First-principles data

[OFR2] Au2In2SnSb [P-4m2], Bi substituting for Sb, 1 in 4: D(E) averaged from about 0.4 eV below to about 0.4 eV above EF = 0.413 states/eV per atom
[r2SCAN+rVV10] tetragonal ZrMoO₄ [I4₁/amd]: maximum local spin moment = 1.437 μB